{"compound": "normal As-As bond with an extra O atom near the Al2O3/In0.5Ga0.5As(001) interface with As termination", "system": "1.2 Å beneath the top (001) surface of In0.5Ga0.5As, As-terminated, in contact with Al2O3, interface 1", "method": "TASK", "remark": "one site in one model; one charge is only metastable; the passivant doesn't stay bonded at the defect; a nearby site is lower; a lower state of another sort isn't counted; includes a wider rearrangement of the stack; the same calculation in HSE06 missed its lab check", "transition level above valence band of In0.5Ga0.5As (0/-1) [eV]": 0.89}
{"compound": "Ga vacancy near the interface of coherently strained In0.5Ga0.5As on InP(001)", "system": "8.1 Å deep in In0.5Ga0.5As, measured from interface 1, 4-fold coordinated by As", "method": "HISS", "remark": "one site in one model; a metastable level in HSE06; the same calculation in HSE06 missed its lab check", "transition level above valence band of In0.5Ga0.5As (-2/-3) [eV]": 0.69}